Task: estimate the PET-OMAD-S (machine-learned potential) result for SnZnHgS₄ (#82).
Answer: formation energy -0.43 eV/atom

Task: estimate the PBE+D3(BJ) result for ordered Cs₀.₅Rb₀.₅KSe₃ (#8) (remark: doubtful: it includes the strain energy of another functional's geometry).
Answer: formation energy -0.83 eV/atom

Task: estimate the PBE result for Al₂In₂Sr (#44).
Answer: formation energy -0.22 eV/atom

Q: What does SCAN give for GaPSe₄ (#82) (remark: doubtful: it includes the strain energy of another functional's geometry)?
A: The formation energy is -0.32 eV/atom.

Task: estimate the PBEsol result for OsRuAl4 (C2/m).
Answer: formation energy -0.61 eV/atom

Task: estimate the LDA result for VPBr (#186) (remark: doubtful: it includes the strain energy of another functional's geometry).
Answer: formation energy -0.60 eV/atom

Q: What does LDA give for LaPd2As2 (I4/mmm)?
A: The formation energy is -0.95 eV/atom.

Task: estimate the PBE+D3(BJ) result for ordered Ge₀.₅Si₀.₅SO (#5) (remark: doubtful: it includes the strain energy of another functional's geometry).
Answer: formation energy -1.29 eV/atom

Q: What does LDA give for GeSi5 (Imm2) (remark: doubtful: it includes the strain energy of another functional's geometry)?
A: The formation energy is 0.01 eV/atom.

Q: What does PBE give for NiCo₅P₃ (#38)?
A: The formation energy is -0.51 eV/atom.

Q: What does SevenNet-0 (machine-learned potential) give for ordered ZnS₀.₆Se₀.₄ (#160)?
A: The formation energy is -0.76 eV/atom.

Task: estimate the r²SCAN result for InAgCs₂ClF₅ (#107).
Answer: formation energy -2.45 eV/atom

Task: estimate the PBEsol result for ordered NaGaSi₁.₅Ge₀.₅O₆ (#1).
Answer: formation energy -2.38 eV/atom

Q: What does optB88-vdW give for ThSi2-type BaGe2 (I41/amd) (remark: doubtful: it includes the strain energy of another functional's geometry)?
A: The formation energy is -0.55 eV/atom.

Q: What does SevenNet-l3i5 (machine-learned potential) give for ordered Ge₀.₅Si₁.₅CN₄ (#6)?
A: The formation energy is -0.21 eV/atom.

Q: What does rev-vdW-DF2 give for HfGeTe₄ (#36)?
A: The formation energy is -0.46 eV/atom.

Task: estimate the PBE result for IrPtSi2 (P21/m).
Answer: formation energy -0.73 eV/atom

Q: What does LDA give for α-quartz GeO2 (P3221) (remark: doubtful: it includes the strain energy of another functional's geometry)?
A: The formation energy is -1.89 eV/atom.
Experiment gives GeO2 (P3221) a formation enthalpy of -537.6 kJ/mol (hexagonal).

Q: What does r²SCAN give for NbHfN₂ (#12) (remark: doubtful: it includes the strain energy of another functional's geometry)?
A: The formation energy is -1.56 eV/atom.

Q: What does PET-OMat-S (machine-learned potential) give for Al₂YN₃ (#47)?
A: The formation energy is -1.10 eV/atom.

Task: estimate the PBE result for CsCl-type LiPd (Pm-3m).
Answer: formation energy -0.37 eV/atom

Q: What does PBEsol give for B27 TiSi?
A: The formation energy is -0.85 eV/atom.
In experiments on it, the formation enthalpy is -39.2 kcal/mol (298 K).

Task: estimate the SevenNet-0 (machine-learned potential) result for a two-dimensional crystal of 1T-TiSe₂ (1-layer) (remark: doubtful: it includes the strain energy of another functional's geometry).
Answer: formation energy -1.14 eV/atom

Task: estimate the PBEsol result for Sr4AlGaTa2O12 (P4/m).
Answer: formation energy -3.01 eV/atom